Calculations on a free-standing (100) slab of antipolar orthorhombic (Pbca) HfO2 with 6 cation layers (1 adsorbed NH3 per face per 26 Å² surface unit cell, indices based on a 10.0 × 5.2 × 5.0 Å unit cell) with r2SCAN+rVV10 (remark: not checked against measurements) yield a mean cation q_Bader (cation layer 1 from the surface, two-face average) of 2.58 e, a mean cation q_Bader (cation layer 2 from the surface, two-face average) of 2.65 e and a mean cation q_Bader (cation layer 3 from the surface, two-face average) of 2.66 e.
Calculations on a slab model of the orthorhombic Pbcn Hf0.5Zr0.5O2 (101) surface (free-standing, 5 cation layers) (indices defined for lattice constants 4.9, 5.7, 5.2 Å, hafnium and zirconium occupying alternate planes, nothing adsorbed) with r2SCAN+rVV10 (remark: not checked against measurements; it may have no barrier to the lower form; only metastable) yield a ⟨q_Bader⟩ of cations in cation layer 1 (numbered from the higher-E_vac side) of 2.61 e, a ⟨q_Bader⟩ of cations in cation layer 2 (numbered from the higher-E_vac side) of 2.65 e, a ⟨q_Bader⟩ of cations in cation layer 3 (numbered from the higher-E_vac side) of 2.65 e, a ⟨q_Bader⟩ of cations in cation layer 4 (numbered from the higher-E_vac side) of 2.66 e and a ⟨q_Bader⟩ of cations in cation layer 5 (numbered from the higher-E_vac side) of 2.59 e.
With r2SCAN+rVV10, we obtain for a free-standing (011) slab of polar orthorhombic (Pca21) ZrO2 with 4 cation layers (polar direction c, 38 Å² surface cell with 1 F⁻ attached to the positive face and 1 O exchanged for F on the negative face) (remark: not checked against measurements) a mean QTAIM charge of the cations in cation plane 1 from the surface at the positive end of the polarization of 2.65 e, a mean QTAIM charge of the cations in cation plane 2 from the surface at the positive end of the polarization of 2.65 e, a mean QTAIM charge of the cations in cation plane 3 from the surface at the positive end of the polarization of 2.68 e and a mean QTAIM charge of the cations in cation plane 4 from the surface at the positive end of the polarization of 2.62 e.